Compound & Symmetry & Method & Remark & Result \\
\hline
TaTi & P4/nmm & WC & - & average volume per atom 17 Å3/atom \\
Ba₃RuO₆ & C2/m & LDA & doubtful: it includes the strain energy of another functional's geometry & formation energy -2.5 eV/atom \\